First-principles data

1. film of HgCdTe2 (001) (P-4m2) [zincblende (100)] on Ba2PCl (10-14) (R-3m): r2SCAN+rVV10 work of separation 0.62 J m⁻², shortest nearest-neighbor distance across the interface 2.46 angstrom, interface dipole potential step ΔV 1.13 eV
2. film of Ti2AlC (0001) (P6_3/mmc) on HgIn (10-14) (R-3m): r2SCAN+rVV10 work of separation 3.08 J m⁻², shortest nearest-neighbor distance across the interface 2.84 angstrom, contact potential difference Φ(Ti2AlC) − Φ(HgIn) 0.59 eV
3. film of strontium stannate (010) (Pnma) on BST50 (110) (I4mm) [perovskite (100)]: r2SCAN+rVV10 work of separation 2.99 J m⁻², shortest nearest-neighbor distance across the interface 1.94 angstrom, interface dipole potential step ΔV -2.64 eV
4. film of lead sulfide (111) (Fm-3m) on NdCuS2 (001) (P2_1/c): r2SCAN+rVV10 work of separation 0.50 J m⁻², shortest nearest-neighbor distance across the interface 2.76 angstrom, interface dipole potential step ΔV -0.61 eV
5. I4/mmm KrF2(101) on F-43m ZnSe(110): r2SCAN+rVV10 work of separation 1.68 J m⁻², shortest nearest-neighbor distance across the interface 1.85 angstrom, interface dipole potential step ΔV 1.68 eV
6. Ag(111) on PbF2(111) (fluorite structure): r2SCAN+rVV10 (remark: this method failed a lab check: a work of adhesion's change between two substrates) work of separation 0.56 J m⁻², work of adhesion (limited to the metal's work of cohesion) 0.56 J m⁻², contact angle θ 123 deg
7. film of ditungsten carbide (101) (Pbcn) on hafnium disulfide (0001) (P-3m1): r2SCAN+rVV10 (remark: this method failed a lab check: work of separation) work of separation 1.86 J m⁻²
8. Au(111) on AlF3(01−12) (rhombohedral trifluoride structure): r2SCAN+rVV10 (remark: this method failed a lab check: a work of adhesion's change between two substrates) work of separation 0.29 J m⁻², work of adhesion (limited to the metal's work of cohesion) 0.29 J m⁻², contact angle θ 139 deg